First-principles data

- Ru (P63/mmc), ordered alloy with Os on 1 of 16 Ru sites, neutral Ru15Os cell of symmetry P-6m2, in tension along [0001], other stresses relaxed: r2SCAN meta-GGA true stress at 1% elongation 5.84 GPa, true stress at 2.5% elongation 14.1 GPa, true stress at 5% elongation 26.5 GPa, true stress at 7.5% elongation 37.1 GPa, true stress at 8.8% elongation 41.4 GPa, true stress at 10% elongation 44.5 GPa
- W (No. 223), A15 phase, under uniaxial tensile stress along [110]: RPBE (remark: past the first instability in r2SCAN) true stress at 17.5% elongation 32.1 GPa, true stress at 20% elongation 32.7 GPa, true stress at 22.5% elongation 32.5 GPa, true stress at 25% elongation 31.7 GPa
- Al₃Sc (No. 221), L1_2 structure, at 2 GPa hydrostatic tension, uniaxial tension along [100], other stresses relaxed, stress and strain measured from the hydrostatically stretched state: DFT (PBEsol) true stress at 1% elongation 1.69 GPa, true stress at 2.5% elongation 4.06 GPa, true stress at 5% elongation 7.42 GPa, true stress at 7.5% elongation 10.2 GPa, true stress at 10% elongation 11.8 GPa
- WC (No. 187), structure type WC, uniaxial strain ⊥ (101̄0), laterally clamped: RPBE true stress at 18% elongation 67.3 GPa, true stress at 21% elongation 68.5 GPa, true stress at 24% elongation 67.0 GPa
- TiSi₂ (No. 63), C49-type, a < c < b, tensile loading in the [100] direction, all other stress components zero: RPBE true stress at 1% elongation 2.10 GPa, true stress at 2.5% elongation 5.05 GPa, true stress at 5% elongation 9.45 GPa, true stress at 7.5% elongation 13.2 GPa, true stress at 10% elongation 16.3 GPa, true stress at 12.5% elongation 18.6 GPa
- IrAl₃ (No. 194), Na₃As-type phase, stretched in the [101̄0] direction under uniaxial stress conditions: RPBE true stress at 11.2% elongation 7.88 GPa, true stress at 11.6% elongation 7.86 GPa, true stress at 11.9% elongation 6.24 GPa, true stress at 12.5% elongation 4.44 GPa
- GaN (No. 216), tensile loading in the [100] direction, uniaxial stress state: r2SCAN meta-GGA true stress at 1% elongation 1.83 GPa, true stress at 2.5% elongation 4.70 GPa, true stress at 5% elongation 9.96 GPa, true stress at 7.5% elongation 15.7 GPa, true stress at 10% elongation 21.8 GPa, true stress at 12.5% elongation 28.1 GPa
- GaAs (No. 216), ordered alloy with N on 1 of 8 As sites, electrically neutral F4̄3m cell of Ga₈As₇N, tensile test along [111], fully relaxed apart from the imposed strain: r2SCAN meta-GGA (remark: the structure may change to another form before the highest stress) true stress at 6.6% elongation 4.25 GPa, true stress at 9.1% elongation 6.11 GPa, true stress at 11.6% elongation 7.88 GPa, true stress at 14.1% elongation 9.38 GPa, true stress at 16.6% elongation 10.3 GPa, true stress at 19.1% elongation 10.7 GPa
- Mo (No. 229), ordered alloy with As on 1 of 16 Mo sites, neutral Mo₁₅As supercell, space group Pm-3m, uniaxial tension along [100], transverse stresses relaxed: r2SCAN meta-GGA true stress at 13.4% elongation 24.9 GPa, true stress at 15% elongation 24.4 GPa, true stress at 17.5% elongation 20.7 GPa